First-principles data

crystal  space group  method  result
inverse Heusler Fe$_{2}$NiSi  -  PBEsol  current-weighted electron mean free path at room temperature 11 nm; current polarization (j$_{maj}$ − j$_{min}$)/(j$_{maj}$ + j$_{min}$) 84 %
GdPd$_{2}$Si$_{2}$  #139  PBEsol  current-weighted electron mean free path at room temperature 7.0 nm; absolute value of the transport spin polarization 0.0 %
MnPdAs  #189  PBEsol  current-weighted electron mean free path at room temperature 3.4 nm; current polarization (j$_{maj}$ − j$_{min}$)/(j$_{maj}$ + j$_{min}$) 61 %
Fe$_{12}$CoGe$_{3}$  #221  PBEsol  current-weighted electron mean free path at room temperature 8.5 nm; current polarization (j$_{maj}$ − j$_{min}$)/(j$_{maj}$ + j$_{min}$) 85 %
UPd₂Si₂  I4/mmm  PBEsol  current-weighted electron mean free path at room temperature 4.1 nm; absolute value of the transport spin polarization 0.0 %
Ru2MnSn  Fm-3m  PBEsol  current-weighted electron mean free path at room temperature 3.5 nm; absolute value of the transport spin polarization 0.0 %
L21 Co$_{2}$FeAl  -  PBEsol  current-weighted electron mean free path at room temperature 26 nm; current polarization (j$_{maj}$ − j$_{min}$)/(j$_{maj}$ + j$_{min}$) 70 %
CrRh$_{2}$Se$_{4}$  #12  PBEsol  current-weighted electron mean free path at room temperature 1.9 nm; absolute value of the transport spin polarization 0.0 %
antiperovskite Mn3PtN  Pm-3m  PBEsol  current-weighted electron mean free path at room temperature 1.4 nm; absolute value of the transport spin polarization 0.0 %
Heusler Fe$_{2}$MnSi  -  PBEsol  current-weighted electron mean free path at room temperature 1.6 nm; absolute value of the transport spin polarization 0.0 %
Ni$_{3}$Cu  #166  PBEsol  current-weighted electron mean free path at room temperature 56 nm; current polarization (j$_{maj}$ − j$_{min}$)/(j$_{maj}$ + j$_{min}$) 80 %
Y$_{2}$TaNbSi$_{2}$  #115  PBEsol  current-weighted electron mean free path at room temperature 5.7 nm; current polarization (j$_{maj}$ − j$_{min}$)/(j$_{maj}$ + j$_{min}$) 12 %
Mn$_{3}$Fe$_{8}$Si$_{5}$  #221  PBEsol  current-weighted electron mean free path at room temperature 1.9 nm; absolute value of the transport spin polarization 0.0 %
anti-ThCr2Si2-type Gd$_{2}$BiO$_{2}$  -  PBEsol  current-weighted electron mean free path at room temperature 5.1 nm; absolute value of the transport spin polarization 0.0 %
Mn$_{3}$Pd$_{5}$  #65  PBEsol  current-weighted electron mean free path at room temperature 24 nm; current polarization (j$_{maj}$ − j$_{min}$)/(j$_{maj}$ + j$_{min}$) 52 %
Cr$_{2}$TiS$_{4}$  #12  PBEsol  current-weighted electron mean free path at room temperature 3.7 nm; current polarization (j$_{maj}$ − j$_{min}$)/(j$_{maj}$ + j$_{min}$) 2 %
Fe$_{5}$Ni$_{4}$  #139  PBEsol  current-weighted electron mean free path at room temperature 53 nm; current polarization (j$_{maj}$ − j$_{min}$)/(j$_{maj}$ + j$_{min}$) 98 %
FePd$_{8}$  #139  PBEsol  current-weighted electron mean free path at room temperature 26 nm; current polarization (j$_{maj}$ − j$_{min}$)/(j$_{maj}$ + j$_{min}$) 64 %
MnAu2  I4/mmm  PBEsol  current-weighted electron mean free path at room temperature 35 nm; current polarization (j$_{maj}$ − j$_{min}$)/(j$_{maj}$ + j$_{min}$) 69 %
GdNiAl4  Cmcm  PBEsol  current-weighted electron mean free path at room temperature 9.4 nm; absolute value of the transport spin polarization 0.0 %
VFe2Ni  P4/mmm  PBEsol  current-weighted electron mean free path at room temperature 10 nm; current polarization (j$_{maj}$ − j$_{min}$)/(j$_{maj}$ + j$_{min}$) -4 %
MnRhAs  P-62m  PBEsol  current-weighted electron mean free path at room temperature 2.0 nm; absolute value of the transport spin polarization 0.0 %
ThFe4Al8  I4/mmm  PBEsol  current-weighted electron mean free path at room temperature 6.5 nm; absolute value of the transport spin polarization 0.0 %
CoPd2  I4/mmm  PBEsol  current-weighted electron mean free path at room temperature 56 nm; current polarization (j$_{maj}$ − j$_{min}$)/(j$_{maj}$ + j$_{min}$) 84 %
MnPd$_{4}$PtP  #123  PBEsol  current-weighted electron mean free path at room temperature 24 nm; current polarization (j$_{maj}$ − j$_{min}$)/(j$_{maj}$ + j$_{min}$) 15 %
L10 MnPd  P4/mmm  PBEsol  current-weighted electron mean free path at room temperature 43 nm; absolute value of the transport spin polarization 0.0 %
FeCo$_{5}$Ga$_{4}$  #123  PBEsol  current-weighted electron mean free path at room temperature 19 nm; current polarization (j$_{maj}$ − j$_{min}$)/(j$_{maj}$ + j$_{min}$) 38 %
Fe$_{6}$GeSi  #123  PBEsol  current-weighted electron mean free path at room temperature 14 nm; current polarization (j$_{maj}$ − j$_{min}$)/(j$_{maj}$ + j$_{min}$) 37 %
MnRh$_{4}$  #87  PBEsol  current-weighted electron mean free path at room temperature 3.9 nm; absolute value of the transport spin polarization 0.0 %
MnFeCo$_{2}$  #123  PBEsol  current-weighted electron mean free path at room temperature 19 nm; current polarization (j$_{maj}$ − j$_{min}$)/(j$_{maj}$ + j$_{min}$) 45 %
TiFe$_{6}$Ge$_{6}$  #191  PBEsol  current-weighted electron mean free path at room temperature 2.2 nm; absolute value of the transport spin polarization 0.0 %
Fe8Pt  I4/mmm  PBEsol  current-weighted electron mean free path at room temperature 13 nm; current polarization (j$_{maj}$ − j$_{min}$)/(j$_{maj}$ + j$_{min}$) 73 %